Crystal  Space group  Case  Theory  Result
Nb-Ir-Al compound NbIr₅Al₄  P4/mmm  -  r²SCAN  field gradient Vzz (Nb) 0.52 ×10²¹ V/m²; quadrupole coupling size (Nb) 4.00 MHz; highest NQR line (Nb) 0.666 MHz
strontium gold phosphide (SrAu₂P)  I4̄m2  197Au Mössbauer resonance  r²SCAN  quadrupole splitting (Au) 5.12 mm/s; field gradient Vzz (Au) 45.9 ×10²¹ V/m²; field gradient's asymmetry (Au) 0.56